{"formula": "manganese cobalt iridium silicide Mn3Co2IrSi6", "sg": "C2/m, #12", "xc": "r2SCAN", "mean interatomic distance between cobalt and its 8 nearest neighbouring atoms [Å]": 2.399, "mean interatomic distance between iridium and its 8 nearest neighbouring atoms [Å]": 2.461}
{"formula": "Nb3V2CN4", "sg": "P3m1, #156", "case": "Bi(Nb) defect (site 1 of 3), site fraction 1/12", "xc": "HSE12", "remark": "doubtful: the cells may differ in a second way, such as a distortion that only some of them made, so their differences needn't come from the stated change", "density of states within about 0.4 eV of the Fermi energy [states/eV per atom]": 0.172}
{"formula": "pentavanadium octasulfide", "sg": "C2/m, #12", "case": "Zn(V) defect (site 1 of 3), site fraction 1/10", "xc": "PBEsol", "lattice parameter a [Å]": 11.10, "lattice parameter b [Å]": 6.508, "cell parameter along the c axis [Å]": 7.787, "average distance from the dopant site to its 6 nearest neighbors [Å]": 2.436, "relative change in volume per atom [%]": 1.785}
{"formula": "SrCa2Cu9", "sg": "C2/m", "xc": "PBEsol", "remark": "doubtful: it relaxed to a cell whose proportions differ from the given one's by over 8%", "lowest zone-center optical phonon frequency (negative if imaginary) [1/cm]": 86.73}
{"formula": "vanadium niobium molybdenum telluride V2NbMoTe8", "sg": "Pmm2, #25", "case": "Hf(V) defect (site 1 of 2), site fraction 1/4", "xc": "rVV10", "density of states within about 0.4 eV of the Fermi energy [states/eV per atom]": 0.638, "degree of spin polarisation around EF [%]": 14.99, "total spin moment per cell [μ_B]": 3.916, "maximum local spin moment [μ_B]": 1.188}
{"formula": "AlSCl", "sg": "P21/m, #11", "case": "Va(Al)^{0} defect, supercell of 48 atoms", "xc": "LDA", "total spin moment per cell [μ_B]": 1, "maximum local spin moment [μ_B]": 0.497}
{"formula": "Ba2CaS3", "sg": "Immm", "case": "(100) surface, 8.6 Å film", "xc": "N12-SX", "calculated band-gap energy [eV]": 3.09}
{"formula": "lithium calcium arsenide LiCaAs", "case": "thin film exposing the (001) face, thickness ≈ 8 Å", "xc": "SOGGA", "ionisation energy [eV]": 2.63}
{"formula": "barium zirconium phosphide BaZrP2", "sg": "R-3m, #166", "case": "(11-20) surface plane, film thickness 3.9 Å", "xc": "HSE06", "ionisation energy [eV]": 4.17}
{"formula": "Pb2HgO2Cl2", "sg": "C2/m", "xc": "PET-MAD-S 1.6 (machine-learned potential)", "volume per atom [Å³ per atom]": 22.3}
{"formula": "ordered Hg0.25Zn0.75S", "sg": "P3m1, #156", "case": "(11-20) surface plane, film thickness 9.6 Å", "xc": "HSE06", "calculated band-gap energy [eV]": 2.65}
{"formula": "AgGaP2SeS5", "sg": "P1, #1", "xc": "LDA", "remark": "doubtful: it includes the strain energy of another functional's geometry", "enthalpy of mixing ΔH_mix from the C2 end members AgGaP2S6 and AgGaP2Se6 [meV/atom]": 1.287}
{"formula": "Ti4CP2N", "sg": "P-3m1, #164", "case": "(11-20) surface plane, film thickness 4.7 Å", "xc": "LDA", "remark": "doubtful: it includes the strain energy of another functional's geometry", "surface energy σ [J m⁻²]": 2.68}
{"formula": "Sr4Mg3Ag", "sg": "P4/mmm", "case": "(110) surface, 5.7 Å film", "xc": "LDA", "remark": "doubtful: it includes the strain energy of another functional's geometry", "surface energy σ [J m⁻²]": 0.73}
{"formula": "AlB2-type magnesium diboride", "xc": "HISS", "density of states within about 0.4 eV of the Fermi energy [states/eV per atom]": 0.160}
{"formula": "barium strontium manganese oxide BaSrMnO4", "sg": "I4mm, #107", "case": "Pb(Sr) defect, site fraction 1/4", "xc": "HSE06", "calculated largest Eg near the Fermi energy [eV]": 1.737, "calculated highest occupied to lowest unoccupied eigenvalue gap [eV]": 1.737, "total spin moment per cell [μ_B]": 0.000, "maximum local spin moment [μ_B]": 2.719}
{"formula": "intermetallic Pt2Ni", "sg": "I4/mmm, #139", "case": "(100) surface plane, film thickness 4.1 Å", "xc": "r2SCAN", "vacuum work function [eV]": 4.83}
{"formula": "KFeAgF6", "sg": "C2", "case": "(100) surface, 8.8 Å film", "xc": "optB88-vdW", "CBM depth below vacuum [eV]": 6.93}
{"formula": "ordered Ba0.5Sr0.5SnZnSb2", "sg": "Cm, #8", "xc": "r2SCAN", "mean interatomic distance between barium and its 11 nearest neighbouring atoms [Å]": 3.698, "mean interatomic distance between strontium and its 11 nearest neighbouring atoms [Å]": 3.675}
{"formula": "Pd7Cu4Ga", "sg": "P-3m1", "case": "(10-10) surface, 7.3 Å film", "xc": "r2SCAN+rVV10", "vacuum work function [eV]": 5.01}
{"formula": "ScCoBN", "sg": "P4/nmm, #129", "case": "Bi(Sc) defect, site fraction 1/8", "xc": "mBEEF", "substitutional energy [eV]": 6.74}
{"formula": "DyPd2Sn", "sg": "Fm-3m", "case": "Ga substituting for Sn, 1 in 8", "xc": "r2SCAN", "remark": "doubtful: the cells may be in different spin or electronic states, so their differences needn't come from the stated change", "density of states within about 0.4 eV of the Fermi energy [states/eV per atom]": 1.273, "degree of spin polarisation around EF [%]": -63.04, "total spin moment per cell [μ_B]": 38.53}
{"formula": "intermetallic LaRhNiAl2", "sg": "Cmme, #67", "xc": "r2SCAN", "lattice parameter a [Å]": 6.068, "lattice parameter b [Å]": 6.071, "cell parameter along the c axis [Å]": 9.859}
{"formula": "Pd14CuBi", "sg": "Amm2", "case": "neutral Pd vacancy (site 4 of 7), 32-atom cell", "xc": "r2SCAN", "density of states within about 0.4 eV of the Fermi energy [states/eV per atom]": 1.252}